Calculated properties

Q: What does DFT-r2SCAN give for the point defect P_{As} (next to 3 Hf and 3 Y) in Y5Hf3As8 (space group R-3m, rhombohedral) (1 of 16 replaced)?
A: The ΔE_sub is -0.23 eV.

Task: estimate the DFT-HSE06 result for Co substituting for Ru in RuAl6 (space group Cmcm) (1 in 4).
Answer: ΔE_sub 1.99 eV

Task: estimate the DFT-PBEsol result for Bi substituting for Te in rock-salt SnTe (space group Fm-3m) (1 in 16) (remark: doubtful).
Answer: ΔE_sub 0.92 eV

Q: What does vdW-DF-cx give for the point defect Ti_{Sc} (site 1 of 3) in ordered Sc0.375Ga0.125Al0.5N (space group Cm, monoclinic) (1 of 6 replaced) (remark: doubtful: it includes the strain energy of another functional's geometry)?
A: The ΔE_sub is 1.40 eV.

Task: estimate the DFT-HSE06 result for the point defect In_{Nb} in NbAu2 (space group P6/mmm, hexagonal) (1 of 9 replaced) (remark: doubtful).
Answer: ΔE_sub 0.99 eV

Task: estimate the r²SCAN+D3(BJ)-ATM result for the point defect Na_{Li} in Cs2LiPO4 (space group Cmc21, orthorhombic) (1 of 4 replaced) (remark: doubtful: it includes the strain energy of another functional's geometry).
Answer: ΔE_sub 0.86 eV

Q: What does rev-vdW-DF2 give for the point defect P_{N} (next to 5 Sc and 1 Ti) in Sc2TiN3 (space group I4/mmm, tetragonal) (1 of 15 replaced) (remark: doubtful: it includes the strain energy of another functional's geometry)?
A: The ΔE_sub is 4.00 eV.

Q: What does DFT-HSE06 give for Hg substituting for Bi (site 1 of 2) in GeBi4Te7 (space group P-3m1) (1 in 12) (remark: doubtful: it includes the strain energy of another functional's geometry)?
A: The ΔE_sub is 0.83 eV.

Task: estimate the DFT-r2SCAN result for the point defect Ga_{In} (6-fold site) in CaMnIn4Se8 (space group R3m, rhombohedral) (1 of 8 replaced).
Answer: ΔE_sub 0.52 eV

Q: What does DFT-PBEsol give for Ir substituting for Zr in AlB2-type ZrB2 (space group P6/mmm) (1 in 8)?
A: The ΔE_sub is 4.95 eV.

Q: What does DFT-r2SCAN give for the point defect Zr_{Hf} in Mg2HfIn (space group P4/mmm, tetragonal) (1 of 8 replaced)?
A: The ΔE_sub is -0.52 eV.

Task: estimate the MACE-MPA-0+D3(BJ) (machine-learned potential) result for Be substituting for Li (site 2 of 2) in hexagonal LiO (space group P63/mmc) (1 in 16).
Answer: ΔE_sub -1.16 eV

Task: estimate the vdW-DF2 result for the point defect Zn_{Cu} in Co4NiCu (space group P-6, hexagonal) (1 of 6 replaced) (remark: doubtful: it includes the strain energy of another functional's geometry).
Answer: ΔE_sub -0.16 eV

Task: estimate the DFT (LDA) result for the point defect Ge_{Bi} (6-fold site) in pilsenite (Bi4Te3) (space group R-3m, rhombohedral) (1 of 16 replaced) (remark: doubtful: it includes the strain energy of another functional's geometry).
Answer: ΔE_sub 0.37 eV

Task: estimate the TPSS result for the point defect Mn_{Mg} in beta-NaFeO2-type magnesium silicon nitride (1 of 8 replaced) (remark: doubtful: it includes the strain energy of another functional's geometry).
Answer: ΔE_sub 2.10 eV

Q: What does r²SCAN-L give for Si substituting for Ge in V6GeSb (space group Pm-3) (1 in 4) (remark: doubtful: it includes the strain energy of another functional's geometry)?
A: The ΔE_sub is -0.42 eV.

Q: What does DFT-PBEsol give for Pd substituting for Ge in MnCo2Ge (space group Fm-3m) (1 in 8)?
A: The ΔE_sub is 1.62 eV.

Q: What does DFT-PBEsol give for the point defect Cd_{Sb} in LaSn2Sb (space group P4/mmm, tetragonal) (1 of 8 replaced)?
A: The ΔE_sub is 0.33 eV.

Task: estimate the PET-OMat-S (machine-learned potential) result for Fe substituting for Co in Heusler TiCo2Al (space group Fm-3m) (1 in 16).
Answer: ΔE_sub 0.19 eV

Q: What does DFT-HSE06 give for C substituting for As in Ga3Al3As2Sb4 (space group Pmm2) (1 in 8) (remark: doubtful: it includes the strain energy of another functional's geometry)?
A: The ΔE_sub is 3.05 eV.

Task: estimate the r²SCAN-L result for the point defect Na_{Sn} in Ti3Sn (space group Pm-3m, cubic) (1 of 8 replaced) (remark: doubtful: it includes the strain energy of another functional's geometry).
Answer: ΔE_sub 3.46 eV

Task: estimate the SevenNet-0 (machine-learned potential) result for the point defect P_{Se} (site 2 of 4) in Pb7Se4Te3 (space group Cm, monoclinic) (1 of 12 replaced).
Answer: ΔE_sub 1.45 eV

Q: What does r²SCAN+rVV10 give for Cd substituting for Ag (site 2 of 2) in Ba2Ag2Se3 (space group P-1) (1 in 8) (remark: doubtful: it includes the strain energy of another functional's geometry)?
A: The ΔE_sub is 0.64 eV.

Q: What does DFT-PBEsol give for Ag substituting for Si (12-fold site) in C49 TiSi2 (space group Cmcm) (1 in 20)?
A: The ΔE_sub is 1.33 eV.